Computed values

compound; case; theory; remark; length of the shortest oxygen–hafnium bond [Å]; d_max(O–Hf) [Å]; distance from surface O to the bonded Si atom of the adsorbate [Å]
bare monoclinic HfO2(001); "surface O atom (bonded to 2 Hf, and to Si of the adsorbate; 0.1 Å above the adsorbate-free surface's top heavy atom) beside reacted SiMe3Cl (split into C3H9Si (on O) and Cl (on Hf)), coverage 0.95 per nm²"; r2SCAN+rVV10; "the surface is metastable, as it has a lower form; other products may be lower"; 2.07; 2.26; 1.70